Formula & Space group & Functional & Result \\
\hline
GdRuO$_{3}$ perovskite & - & r2SCAN meta-GGA & effective electron mass in the a direction 2.7 m0; electron effective mass along the c axis 3.1 m0; m$_{e}$* along b 3.4 m0 \\
Ba$_{2}$Fe$_{3}$HP$_{6}$O$_{22}$ & P-1 & r2SCAN+U & effective electron mass in the a direction 15 m0 \\
C44H28LiN4 & P-1 & r2SCAN+rVV10 & electron effective mass m$_{e}$* at 15° from the (001) normal 8.4 m0; effective mass of conduction electrons along a direction inclined 28° to the reciprocal lattice vector a* 20 m0 \\
CaSnI & R-3m & r2SCAN+rVV10 & ab-plane effective electron mass 0.22 m0; electron effective mass along the c axis 50 m0 \\
LiNd$_{5}$S$_{8}$ & I-4 & r2SCAN meta-GGA & ab-plane effective electron mass 0.59 m0; electron effective mass along the c axis 0.82 m0 \\
CsSr$_{2}$OsO$_{5}$ & Immm & r2SCAN meta-GGA & effective electron mass in the a direction 0.83 m0; electron effective mass along the c axis 7.3 m0; m$_{e}$* along b 14 m0 \\
Fr$_{2}$BaAm$_{2}$O$_{7}$ & I4/mmm & r2SCAN meta-GGA & ab-plane effective electron mass 2.7 m0 \\
Ca3Y3AgS8 & R-3m & r2SCAN meta-GGA & ab-plane effective electron mass 0.50 m0; electron effective mass along the c axis 0.52 m0 \\
SrLa$_{2}$PtO$_{5}$ & P4/mbm & r2SCAN meta-GGA & ab-plane effective electron mass 0.76 m0; electron effective mass along the c axis 1.4 m0 \\
MgTi$_{2}$O$_{5}$ & C2/c & r2SCAN meta-GGA & electron mass 15° off the c-axis 1.4 m0; m$_{e}$* along b 4.9 m0; effective mass of conduction electrons along a direction inclined 15° to the reciprocal lattice vector a* 5.2 m0 \\
Hg2ZnS3 & P3m1 & r2SCAN meta-GGA & ab-plane effective electron mass 0.070 m0; electron effective mass along the c axis 0.087 m0 \\
Na3ThBr7 & Cm & r2SCAN+rVV10 & m$_{e}$* along b 43 m0 \\
RbBaVSe$_{4}$ & P2$_{1}$/m & r2SCAN+rVV10 & m$_{e}$* along b 1.4 m0; electron m* at 4° relative to the a axis 4.0 m0; electron effective mass m$_{e}$* at 4° from the (001) normal 4.4 m0 \\
Cs$_{3}$Pu$_{2}$Cl$_{8}$ & P-1 & r2SCAN+rVV10 & effective electron mass in the a direction 4.0 m0 \\
Cu$_{2}$FeGeS$_{4}$ & I-4 & r2SCAN meta-GGA & ab-plane effective electron mass 4.9 m0; electron effective mass along the c axis 1.5 m0 \\
AuSO4 & P-1 & r2SCAN+rVV10 & effective mass of conduction electrons along a direction inclined 6° to the reciprocal lattice vector a* 2.4 m0; electron mass 7° off the c-axis 21 m0 \\
Cs$_{2}$SF$_{6}$ & P-3m1 & r2SCAN meta-GGA & ab-plane effective electron mass 1.3 m0; electron effective mass along the c axis 3.4 m0 \\
YSe$_{2}$ & P2$_{1}$/c & r2SCAN meta-GGA & m$_{e}$* along b 0.31 m0; electron effective mass along the c axis 0.38 m0; effective electron mass in the a direction 0.61 m0 \\
PtSe$_{2}$ & Pbca & r2SCAN+rVV10 & m$_{e}$* along b 0.40 m0; effective electron mass in the a direction 0.55 m0; electron effective mass along the c axis 0.83 m0 \\
C16H16ClNO2 & P-1 & r2SCAN+rVV10 & effective electron mass in the a direction 4.9 m0 \\
In$_{4}$Se$_{3}$ & Pnnm & r2SCAN+rVV10 & m$_{e}$* along b 0.15 m0; effective electron mass in the a direction 0.17 m0; electron effective mass along the c axis 0.19 m0 \\
PrLaLi$_2$O$_2$Te$_2$ & P4mm & r2SCAN meta-GGA & ab-plane effective electron mass 2.3 m0; electron effective mass along the c axis 0.58 m0 \\
KNa$_{2}$SbSe$_{4}$ & I-42m & r2SCAN+rVV10 & ab-plane effective electron mass 0.80 m0; electron effective mass along the c axis 0.66 m0 \\
C$_{17}$H$_{17}$NO$_{2}$S & P2$_{1}$ & r2SCAN+rVV10 & effective electron mass in the a direction 1.6 m0; m$_{e}$* along b 5.4 m0; conduction-band effective mass normal to the (001) plane 12 m0 \\
Bi$_{3}$Mn$_{2}$O$_{7}$ & P2$_{1}$ & r2SCAN+U & m$_{e}$* along b 0.82 m0; effective electron mass in the a direction 0.88 m0 \\
Ni3PtO2(BO3)2 & C2/m & r2SCAN+U & m$_{e}$* along b 5.0 m0 \\
RbCuHfSe3 & P21/m & r2SCAN+rVV10 & m$_{e}$* along b 0.26 m0; electron m* at 7° relative to the a axis 1.6 m0; electron effective mass m$_{e}$* at 7° from the (001) normal 10 m0 \\
Li$_{3}$CuV$_{4}$O$_{12}$ & C2 & r2SCAN meta-GGA & electron mass 7° off the c-axis 2.1 m0; effective mass of conduction electrons along a direction inclined 7° to the reciprocal lattice vector a* 5.1 m0; m$_{e}$* along b 5.3 m0 \\
CuAuAl$_{2}$Te$_{4}$ & I-4 & r2SCAN+rVV10 & ab-plane effective electron mass 0.12 m0; electron effective mass along the c axis 0.13 m0 \\
TbYCr2O8 & F222 & r2SCAN+U & effective electron mass in the a direction 2.3 m0; m$_{e}$* along b 7.0 m0; electron effective mass along the c axis 7.2 m0 \\
La6WO12 & R-3 & r2SCAN meta-GGA & ab-plane effective electron mass 12 m0; electron effective mass along the c axis 11 m0 \\
K$_{4}$Y$_{3}$ScSe$_{8}$ & R-3m & r2SCAN+rVV10 & ab-plane effective electron mass 0.68 m0; electron effective mass along the c axis 1.1 m0 \\